Computed values

non-crystalline Si₃N₄ with 4.3 surface NH₂ and 4.3 surface NH per square nanometer, (cyclopentadienyl)tris(dimethylamido)hafnium adsorbed on a full inhibitor layer of butyltrihydroxysilane (bound by Si(nBu)(OH)3 + NH2* → SiC4H11O3* + NH3; 3.4 per nm²), 1.16 nm² of surface per supercell / transition-state theory on ωB97M-V//r2SCAN+rVV10 (remark: not checked against measurements; one patch of a glass that a learned potential made; the slab has a lower form; with estimated vibrations) / log10 of the rate coefficient for molecular desorption in s⁻¹ at 150 °C 9.7 / log10 of the rate coefficient for molecular desorption in s⁻¹ at 250 °C 11.6 / log10 of the rate coefficient for molecular desorption in s⁻¹ at 350 °C 12.8
W(110) (clean surface), tetrakis(tert-butoxo)hafnium adsorbed on a full inhibitor layer of bis(dimethylamino)dimethylsilane (bound by SiMe2(NMe2)2 → SiC4H12N* + C2H6N*; 1.3 per nm²), 1.48 nm² of surface per supercell / transition-state theory on optB88-vdW//r2SCAN+rVV10 (remark: not checked against measurements; with estimated vibrations) / log10 of the rate coefficient for molecular desorption in s⁻¹ at 150 °C 8.2 / log10 of the rate coefficient for molecular desorption in s⁻¹ at 250 °C 10.7 / log10 of the rate coefficient for molecular desorption in s⁻¹ at 350 °C 12.3
TiN(111), with a full layer of O in the places of the next N, and H on one O in three, inhibitor layer of butylphosphonic acid (bound by BuPO3H2 → BuPO3H2*), 1.62 nm² cell, 0.6 molecules per nm² / transition-state theory on rev-vdW-DF2//r2SCAN+rVV10 (remark: r2SCAN+rVV10 missed its lab check on layers' densities and losses) / log10 of the rate coefficient for molecular desorption in s⁻¹ at 150 °C 2.8 / log10 of the rate coefficient for molecular desorption in s⁻¹ at 250 °C 6.1 / log10 of the rate coefficient for molecular desorption in s⁻¹ at 350 °C 8.3 / log10 of the rate coefficient for molecular desorption in s⁻¹ at 450 °C 9.8
AlN(0001) fully covered by NH₂ and NH₃ in a 3:1 ratio, one per top Al site, tetrakis(dimethylamido)hafnium adsorbed, 1.00 nm² of surface per supercell / transition-state theory on HSE06-D3(BJ)//r2SCAN+rVV10 (remark: not checked against measurements; the polar slab has an unscreened field) / log10 of the rate coefficient for molecular desorption in s⁻¹ at 150 °C 11.6
amorphous SiO2 with 4.1 OH per nm², dimethylbis(methylcyclopentadienyl)hafnium adsorbed on a full inhibitor layer of (dimethylamino)trimethylsilane (bound by SiMe3(NMe2) + H* → SiC3H9* + C2H7N; 2.8 per nm²), 1.45 nm² cell / transition-state theory on r2SCAN+rVV10 (remark: not checked against measurements; one patch of a glass that a learned potential made; the slab has a lower form; with estimated vibrations) / log10 of the rate coefficient for molecular desorption in s⁻¹ at 150 °C 12.1
bare Ru(0001), tetrakis(dimethylamido)hafnium adsorbed on a full inhibitor layer of diethyl sulfide (bound by Et2S → C2H5S* + C2H5*; 2.5 per nm²), 1.57 nm² cell / transition-state theory on rev-vdW-DF2//r2SCAN+rVV10 (remark: not checked against measurements; with estimated vibrations) / log10 of the rate coefficient for molecular desorption in s⁻¹ at 150 °C 11.6
amorphous Al₂O₃ with 7.2 OH/nm², tetrakis(dimethylamido)hafnium adsorbed on a full inhibitor layer of butylphosphonic acid (bound by BuPO3H2 + OH* → PC4H10O3* + H2O; 5.4 per nm²), 1.11 nm² of surface per supercell / transition-state theory on HSE06-D3(BJ)//r2SCAN+rVV10 (remark: not checked against measurements; one patch of a glass that a learned potential made; the reference layer relaxed to a lower form; the slab has a lower form; with estimated vibrations) / log10 of the rate coefficient for molecular desorption in s⁻¹ at 150 °C 12.5
Mo(110) (clean surface), Mo(CO)6 adsorbed on a full inhibitor layer of pivalic acid (bound by tBuCOOH → C5H9O* + O* + ½ H2; 2.6 per nm²), 1.54 nm² of surface per supercell / transition-state theory on optB88-vdW//r2SCAN+rVV10 (remark: not checked against measurements; with estimated vibrations) / log10 of the rate coefficient for molecular desorption in s⁻¹ at 150 °C 11.4 / log10 of the rate coefficient for molecular desorption in s⁻¹ at 250 °C 12.4 / log10 of the rate coefficient for molecular desorption in s⁻¹ at 350 °C 13.0
amorphous HfO2 with 6.7 OH per nm², H2 adsorbed on a full inhibitor layer of acetylacetone (enol) (bound by Hacac + OH* → C5H7O2* + H2O; 3.3 per nm²), 1.19 nm² cell / transition-state theory on ωB97M-V//r2SCAN+rVV10 (remark: r2SCAN+rVV10 missed its lab check on layers' densities and losses; one patch of a glass that a learned potential made) / log10 of the rate coefficient for molecular desorption in s⁻¹ at 150 °C 12.7 / log10 of the rate coefficient for molecular desorption in s⁻¹ at 250 °C 12.9 / log10 of the rate coefficient for molecular desorption in s⁻¹ at 350 °C 13.1 / log10 of the rate coefficient for molecular desorption in s⁻¹ at 450 °C 13.1
Cu(111) (clean surface), H2 adsorbed on a full inhibitor layer of pyrrole (bound by pyrrole → C4H4N* + ½ H2; 4.0 per nm²), 1.48 nm² of surface per supercell / transition-state theory on rev-vdW-DF2//r2SCAN+rVV10 (remark: r2SCAN+rVV10 missed its lab check on layers' densities and losses) / log10 of the rate coefficient for molecular desorption in s⁻¹ at 150 °C 12.2 / log10 of the rate coefficient for molecular desorption in s⁻¹ at 250 °C 12.2 / log10 of the rate coefficient for molecular desorption in s⁻¹ at 350 °C 12.2 / log10 of the rate coefficient for molecular desorption in s⁻¹ at 450 °C 12.1
MoCl₄* + Cl* on a-Ta₂O₅ (from MoCl₅, 4.7 OH/nm², one O moved from the surface to Mo on relaxation), H2 adsorbed, 1.27 nm² of surface per supercell / transition-state theory on rev-vdW-DF2//r2SCAN+rVV10 (remark: not checked against measurements; one patch of a glass that a learned potential made; the precursor's own reaction is doubtful; the reference surface relaxed to a lower form; the slab has a lower form) / log10 of the rate coefficient for molecular desorption in s⁻¹ at 150 °C 12.8 / log10 of the rate coefficient for molecular desorption in s⁻¹ at 250 °C 12.8 / log10 of the rate coefficient for molecular desorption in s⁻¹ at 350 °C 12.7 / log10 of the rate coefficient for molecular desorption in s⁻¹ at 450 °C 12.7
bare C54-TiSi2(001), tricarbonyl(trimethylenemethane)ruthenium adsorbed on a full inhibitor layer of butanethiol (bound by BuSH → C4H9S* + H*; 5.1 per nm²), 1.57 nm² cell / transition-state theory on optB88-vdW//r2SCAN+rVV10 (remark: not checked against measurements; the slab has a lower form; with estimated vibrations) / log10 of the rate coefficient for molecular desorption in s⁻¹ at 150 °C 12.2